Simulation summary

formula, space group, case, theory, remark, result
bilayer of MoSiGeN4 (N-Ge-N-Mo-N-Si-N from the bottom) on WSi2N4 with its upper layer shifted 1/6 of the cell's long diagonal from AbBcBbA AcCbCcA stacking, -, "sites lettered from the bottom, anions in capitals, strained to a common lattice, AbBcBbA BaAcAaB is at 1/3", r2SCAN+rVV10, not checked against measurements, stacking energy relative to AbBcBbA BaAcAaB 55.05 meV per unit cell; distance from the top atomic plane of the lower layer to the bottom atomic plane of the upper layer 3.154 angstrom; electrostatic potential jump from the vacuum below to the vacuum above 578.4 mV
cubic yttrium oxide, "Ia3̄, no. 206", "calcium–zirconium defect pair (Ca_Y–Zr_Y), charge +1, spin 1/2, on the Y site with 6 O at a mean 2.28 Å and the Y site with 6 O at a mean 2.28 Å, about C1 symmetry, nucleus: Ca with 6 O at 2.34 to 2.50 Å, part of the defect, 2.5 Å from the atom with the most spin", HSE, the isotropic part lacks core polarization, isotropic hyperfine coupling constant a_iso of ⁴³Ca 0.71 MHz; anisotropic ⁴³Ca hyperfine constant b (A∥ = a + 2b) -0.53 MHz
"cation-anion co-doped m-Hf₀.₅Zr₀.₅O₂ (P21/c), Al on 6.25% of cation sites, F on 3.12% of anion sites", -, "fully relaxed, single Hf₁₅Zr₁₅Al₂O₆₂F₂ SQS", r2SCAN+rVV10, -, "mean Al charge state from Bader partitioning, positive for electron loss 2.60 e; mean Hf charge state from Bader partitioning, positive for electron loss 2.72 e; mean Zr charge state from Bader partitioning, positive for electron loss 2.68 e; mean O charge state from Bader partitioning, positive for electron loss -1.36 e; mean F charge state from Bader partitioning, positive for electron loss -0.85 e"
diamond cubic silicon, "Fd3̄m, no. 227", "indium–iron defect pair (In_Si–Feᵢ), μ_tot(q = +1) = 4 μB, μ_tot(q = 0) = 3 μB", r²SCAN, one charge would lose its carrier to a band; from an extrapolated curve; such values missed their lab check, Franck–Condon relaxation energy in charge state +1 after a vertical transition from charge state 0 0.06 eV; dimensionless Huang–Rhys coupling constant S for the defect relaxing in charge state +1 from its charge 0 geometry 3.0
a-InGaZnO₄ (6.9 OH/nm²), -, "gain peak (mostly the O-H stretch of hydrogen-bonded OH bonded to Si) in the infrared difference spectrum (after less before, reacting groups only, field normal to the surface, 20 cm-1 line width) of the step O-Si(SiCl3)Cl2* + H2O → O-Si(SiCl3)Cl(OH)* + HCl (earlier: Si2Cl6 binds at O-H and loses Cl as HCl; SiCl3 = trichlorosilyl), 1.2 nm² supercell", r2SCAN+rVV10, "such values missed their lab check in r2SCAN+rVV10; one small patch, and a learned potential made the glass; the product may have lower forms", ν̃_harm 3100 cm-1
"unsupported w-GaN(0001) film (P6_3mc, 6 cation layers)", -, "2×2 cell (35 Å²), adsorbed ion pairs at 2 per cell, F⁻ on the positive face, H⁺ on the negative face", r2SCAN+rVV10, "not checked against measurements; unsure, as the film's gap is nearly or fully closed in r2SCAN+rVV10; rough", ΔE(S→T) 2.1 eV
Al₂O₃/In₀.₅Ga₀.₅As(110) stack, -, "As atom (bonded to 1 Si at 2.42 Å, 1 Ga at 2.48 Å and 1 In at 2.67 Å; bonded to the added Si; 0.5 Å into the In0.5Ga0.5As from the interface) at a Ga dangling bond (backed by three As) with Si in place of the Ga (charge +1; spin moment 1 μB; 1.0 Å into the In0.5Ga0.5As from the interface) in a stack", PBEsol ΔSCF on HSE06 geometries, atoms' shifts narrowly missed their lab check; one small model of the interface; the alloy is an ordered stand-in, initial-state term of ΔEB(As 3d) relative to the same atom in the defect-free model 0.57 eV; core-hole screening contribution to the As 3d shift with respect to the same atom in the absence of the defect -0.07 eV
a shorted capacitor of wurtzite Al0.67Sc0.33N (0001) between Ti-ended TiN(111) electrodes, -, "8 cation planes thick, ordered alloy with zigzag chains of the rarer cation, rock-salt TiN strained to fit the film, abrupt single-domain model, polarized from bottom to top, with one N vacancy in the layer of cation plane 6 from the bottom, one per 55 Å², neutral cell, planes counted from the interface that the polarization points away from", r2SCAN+rVV10, not checked against measurements; the electrode is strained by up to 5.6%, defect-induced band shift in cation layer 7 with respect to the Fermi level -0.50 eV; defect-induced band shift in cation layer 8 with respect to the Fermi level -0.24 eV
uncovered (1̄11) face of HfO₂ in the monoclinic phase, -, "recoil ejection of Hf from the surface, kick 50° from the outward normal at a random open azimuth to the Hf atom, which has 6 Hf-O bonds to the surface and lies 0.91 Å below the highest atom, 1.31 nm² cell at 0 K, one trajectory after a recoil of 37.87 eV, the departing fragment being the kicked atoms with any ligands that hung on them, less any that have broken away", r2SCAN molecular dynamics, -, sum of the atomic-sphere magnetic moments of the departing fragment at 113.16 fs 0.40 μB; sum of the atomic-sphere magnetic moments of the departing fragment at 141.49 fs 0.00 μB; sum of the atomic-sphere magnetic moments of the departing fragment at 176.2 fs 0.00 μB; sum of the atomic-sphere magnetic moments of the departing fragment at 205.92 fs 0.00 μB
nickel at the symmetric [11̄0] tilt boundary Σ3 (112) of fcc rhodium, -, "substitutional (Rh replaced), solute loading 2.83 atoms per nm²", r2SCAN + Landauer transport, this method missed its lab check on pure metals' clean boundaries; the functionals differ widely on the added resistance; what a magnetic solute adds depends strongly on the functional; the functionals differ on the solute's moment; may not be converged, RA_↑ 0.821 fΩ m²; RA_↓ 0.857 fΩ m²
amorphous InGaZnO₄ with an amorphous HfO₂ overlayer, -, Hf atom (bonded to 6 O at 1.99 to 2.23 Å; 5.5 Å from the defect's centre; 1.0 Å into the amorphous HfO2 from the interface) at a Ga vacancy with added 2 H (charge -1; 4.0 Å into the amorphous InGaZnO4 from the interface) in a stack, HSE06 ΔSCF, atoms' shifts narrowly missed their lab check; one small model of the interface; includes a wider rearrangement of the stack; the passivant doesn't stay bonded at the defect; the frozen core made Hf's shifts 21% too large in test molecules, "ΔBE (Hf 4f, same atom, with defect minus without) -0.89 eV"
4H-silicon carbide, -, "chlorine–magnesium defect pair (Cl_C–Mg_Si), 4H polytype, charge 0, spin 1/2, on the hexagonal site of C and the quasi-cubic site of Si, about C1 symmetry, nucleus: Mg with 3 C at 2.02 to 2.03 Å and 1 Cl at 2.32 Å, part of the defect, 3.87 Å from the atom with the most spin", r2SCAN on HSE06 geometries, -, ²⁵Mg quadrupolar coupling constant CQ 28.3 MHz; spin-up minus spin-down electron count in the atom's Voronoi cell 0.001 electrons
a Si vacancy near the interface of Si2N2O on Si(001), -, "5.2 Å into the Si from interface 1, at a site bonded to 4 Si", HSE, one site in one model, "net spin moment of the cell at charge +1 1 μB; shortest distance between Si atoms on opposite sides of the vacancy, charge state +1 2.72 angstrom; peak single-atom spin from Hirshfeld population analysis, on Si, in the +1 charge state 0.42 μB"
zinc-blende SiGe, "F4̄3m, no. 216", "phosphorus–fluorine defect pair (P_Ge–Fᵢ), an ordered alloy, charge 0, C3v symmetry, local vibrational mode: the highest of 5, mainly a stretch of Si-F", r²SCAN, -, ν_harm 485 cm-1; harmonic wavenumber for a supercell of 64 lattice sites with single-k-point sampling 493 cm-1; harmonic frequency with one ²⁸Si atom 1.76 Å from the defect's F replaced by ³⁰Si 481 cm-1
"gallium zinc oxide (amorphous, 1 Ga per 5 Zn)", -, "Ga atom (bonded to 4 O at 1.79 to 1.89 Å), undefected host, quenched structure no. 4", LAK on r2SCAN geometries, such values missed their lab check; a learned potential made the glass, ⁷¹Ga quadrupolar coupling constant C_Q -17.1 MHz
"clean NiSi(010) (Pnma setting, b the shortest axis)", -, "B atom (bonded to 3 C, and to Si and Ni of the surface) of intact adsorbed BMe3, surface coverage 0.89 nm⁻²", r2SCAN on r2SCAN+rVV10 geometries, "the thin slab distorts; the surface is metastable, as it has a lower form", net Bader charge of the boron atom in the ground state 1.51 e; Bader charge of B with the core hole (hole charge included) -0.28 e; adsorbate's uptake of Bader electrons in response to core ionisation (overstates the charge transfer) 1.00
perovskite BaTiO3 with 2 Y for Ba and 2 Al for Ti in 8 formula units, -, "one quasi-random cell, stress-free, space group Cm, pseudocubic axes a ≤ b ≤ c", DFT-LDA, "the same calculation in r2SCAN+rVV10 missed its lab check; the cell is polar, so this may be a frozen ferroelectric's response", soft TO mode frequency for E ∥ a 79 cm-1; polar soft-mode frequency ωSM along b 79 cm-1; soft-mode wavenumber along c 79 cm-1; relative weight of the soft mode in the phonon part of the permittivity (E ∥ a) 0.11; soft-mode dielectric strength normalised to the sum over all polar phonons (E ∥ b) 0.11; proportion of the ionic dielectric response along c arising from the soft phonon 0.19
cubic cadmium telluride, -, "vacancy–vacancy defect pair (V_Te–V_Te), in the q = +2 charge state", r²SCAN, "such values missed their lab check, which had only other elements", "initial-state Cd 3d core-level binding-energy shift relative to the perfect crystal, averaged over 2 atoms 5.1 Å from the defect center 0.22 eV; initial-state Cd 3d core-level binding-energy shift relative to the perfect crystal, averaged over 2 atoms 5.3 Å from the defect center 0.36 eV; initial-state Te 3d core-level binding-energy shift relative to the perfect crystal, averaged over 2 atoms 5.4 Å from the defect center 0.17 eV; initial-state Cd 3d core-level binding energy shift relative to the pristine crystal for an atom 5.7 Å from the defect center 0.79 eV; initial-state Te 3d core-level binding energy shift relative to the pristine crystal for an atom 6.4 Å from the defect center 0.38 eV; initial-state Te 3d core-level binding energy shift relative to the pristine crystal for an atom 6.9 Å from the defect center 0.59 eV"
osmium–mercury neutral-atom pair in isolation, -, "pair energy minus the sum of the isolated-atom energies, lowest state found", scalar-relativistic Hartree-Fock, not checked against measurements, potential energy of interaction with the atoms 1 Å apart 343.1 eV; potential energy of interaction with the atoms 1.1 Å apart 217.9 eV
amorphous HfOF2, -, "reaction HfI3* + F* + SiI4(g) → HfI4* + SiFI3(g) at a top Hf atom (originally bonded to 6 F), 1.39 nm² cell", ωB97M-V//r2SCAN+rVV10, not checked against measurements; a state may be metastable; one site of one small amorphous model, reaction energy of the ligand's uptake 0.18 eV
m-zirconia, -, "carbon–germanium defect pair (C_O–Ge_Zr), charge +1, spin 1/2, on the O site with 4 Zr at a mean 2.21 Å, about C1 symmetry, nucleus: Ge with 3 O at 1.78 to 1.81 Å and 1 C at 1.90 Å, part of the defect, 1.9 Å from the atom with the most spin", r2SCAN on HSE06 geometries, this charge is never the stable one, CQ(⁷³Ge) 76.4 MHz; spin-up minus spin-down electron count in the atom's Voronoi cell 0.010 electrons
"F-adsorbed W(100) (θ = 7.5 F/nm², initially adsorbate-free surface)", -, "reaction HF(g) → F(surface) + 1/2 H2(g), surface unit cell of 0.80 nm²", r2SCAN+rVV10, this method missed its lab check; r2SCAN+rVV10's magnetism here may be an artefact, average reaction energy from zero to this coverage -1.99 eV
orthorhombic Al1 Lu1 Si1, "Cmcm, no. 63", "(010) single crystal, in-plane transport perpendicular to [100], fully diffuse surface scattering (p = 0)", r2SCAN + a Boltzmann size-effect model, not checked against measurements; its bulk resistivity comes from a calculation that missed its lab check, resistivity of a 5 nm wide square wire at 295 K 55.9 micro-ohm cm; resistivity of a 10 nm wide square wire at 295 K 34.2 micro-ohm cm; resistivity of a 20 nm wide square wire at 295 K 23.3 micro-ohm cm
2H-tungsten disulfide, -, "carbon–nitrogen defect pair (C_S–N_S), 2H polytype, at the measured lattice, charge -1, C3v symmetry, local vibrational mode: the 3rd highest of 4, 2-fold degenerate", r²SCAN, -, ν_harm 656 cm-1; ω_harm (reduced displacement set for functional comparison) 658 cm-1; harmonic vibrational frequency with the defect's ¹⁴N replaced by ¹⁵N 634 cm-1
amorphous In-Ga-Zn-O (In:Ga:Zn = 1:1:4), -, "12 O atoms (those within 4 Å of the defect) at an O vacancy (charge +2; the missing O was bonded to 1 Ga and 2 Zn; nearest metals Zn at 2.1 Å, Zn at 2.3 Å, Ga at 2.9 Å, Zn at 3.1 Å and Zn at 3.2 Å)", r²SCAN, "not checked against measurements; a learned potential made the glass; without the cell's charged background, about 0.2 eV higher per unit of positive charge", initial-state contribution to the mean oxygen 1s binding-energy shift from the same atoms in the absence of the defect 0.15 eV
the reaction Ir(MeCp)(chd)* → Ir(cyclo[CH2CHCHCHCHCH])(MeCp)* + H* on Ir(211) precovered with 1.6 (MeCp) per nm², -, "1.82 nm² cell, chd: 1,3-cyclohexadiene", harmonic transition-state theory on RPBE//rev-vdW-DF2, "an adsorbate's ring lies on the surface, and has nearly left its metal; may be too fast, as any rise to the separated fragments isn't counted; the reactant is unbound in this method, so this means little", log10 of the forward rate constant in s⁻¹ at 200 °C 1.4; log10 of the forward rate constant in s⁻¹ at 300 °C 3.4; log10 of the forward rate constant in s⁻¹ at 400 °C 4.8
"hydroxylated α-cristobalite SiO₂(101) (single silanols, 4.9 OH/nm²)", -, "band of the Ru-C stretch of CH bonded to two C and Ru (one mode per cell) at the reacting site before the step O-Ru(C5H5)* + H2O → O-Ru(OH)* + CpH (earlier: RuCp2 binds at O-H and loses Cp as CpH), 1.6 nm² supercell", rev-vdW-DF2, -, mean bond distance of the stretching bonds 2.092 angstrom
clean Cu(111), -, "band of the bend of CH bonded to two C and Ru (mixed with the C-C stretch of CH bonded to two C and Ru; the 4th highest in wavenumber of 6 such; 2 modes per cell) at the reacting site after the step RuCp2 → Ru(C5H5)* + C5H5*, 0.9 nm² supercell", GGA-PBEsol, such values missed their lab check in r2SCAN+rVV10; the product may have lower forms, intensity-weighted band centre (harmonic) 977 cm-1
"hydroxylated α-Al2O3(0001), with 15.3 bridging OH per nm²", -, "band of the umbrella of CH3 bonded to C (one mode per cell) at the reacting site after the step O-SiMe3* + ZnEt2 → O-ZnEt* + SiMe3Et (earlier: SiMe3(NMe2) binds at O-H and loses NMe2 as HNMe2), 1.4 nm² cell", r2SCAN+rVV10, such values missed their lab check in r2SCAN+rVV10; the product may have lower forms, ν̃_harm 1380 cm-1
Ge(100)-(2×1)-H phase with all dimers doubly occupied as H–Ge–Ge–H, -, "those unreacted Ge-H bonds that were held in place (7 per cell) around the step Ge-H* + Hf(NEtMe)4 → Ge-NEtMe* + HfH(NEtMe)3, 1.3 nm² supercell", finite-field PBEsol, not checked against measurements; the product may have lower forms; each bond is taken as a local mode, "total IR int. of their str. modes (after step, out-of-plane E-field) 147 km/mol"
wurtzite AlN, P63mc, "Si on Al's site next to a vacancy of N, net spin 1 μB at charge -1 and 0 μB at charge -2, in a metastable form at charge -2", HISS, one charge is never the lowest (negative U); such values missed their lab check, emission linewidth at 0 K for hole capture by the -2 charge state 0.55 eV
reaction TiCp2(NH)* → TiCp(NH)* + (Cp)* on N/Ti-terminated TiN(100), -, -, rev-vdW-DF2, -, "TS Ti···C distance (bond cleavage) 3.15 angstrom; ν_imag of the transition state (magnitude, slab frozen) 110 cm-1; Q_ads^TS (Bader, net) -0.59 e; zero-point energy correction to the forward activation energy -0.02 eV"